r²SCAN gives Pd3Au2 (P21/m) a N(EF) of 1.13 per eV per atom.